First-principles data

We ran rev-vdW-DF2 on ordered TaTe₁.₂₅S₀.₇₅ in Pm, No. 6 and found that its density is 8.393 g/cm³, its mean distance to the nearest neighbour is 2.596 Å, its lattice constant a is 6.075 Å, its lattice constant b is 3.546 Å, its lattice constant c is 13.65 Å and its β of the conventional cell is 101.1 °.
We ran DFT (PBEsol) on AlGa7P4As4 in P-1 and found that its density is 5.516 g/cm³, its mean distance to the nearest neighbour is 2.556 Å, its lattice constant a is 7.147 Å, its lattice constant b is 7.193 Å, its lattice constant c is 7.238 Å and its mean distance from Al to its 6 nearest neighbours is 2.583 Å.
When BiHgZn₂I₃ in Pm, No. 6 is calculated with r2SCAN meta-GGA, the density is 5.703 g/cm³, the mean distance to the nearest neighbour is 2.668 Å, the lattice constant a is 7.391 Å, the lattice constant b is 4.595 Å, the lattice constant c is 7.906 Å and the β of the conventional cell is 92.58 °.
We ran HSE06 hybrid DFT on CuSr₂Si₂O₇ in P-42₁m, No. 113 and found that its density is 4.035 g/cm³, its mean distance to the nearest neighbour is 1.801 Å, its lattice constant a is 8.122 Å, its lattice constant c is 5.077 Å and its mean distance from Sr to its 8 nearest neighbours is 2.687 Å.